formula	symmetry	functional	result
V-Pt-Zn compound V<sub>6</sub>PtZn	Pm-3	LDA	formation energy -0.25 eV per atom
ScInAl2N4	R-3m	r²SCAN	volume 10.1 Å³ per atom